Computed values

WRuRhAl (P4mm, tetragonal) was studied in PET-OMat-S (machine-learned potential) (remark: without LO-TO splitting), where its highest optical phonon frequency at Γ equals 331 cm^-1.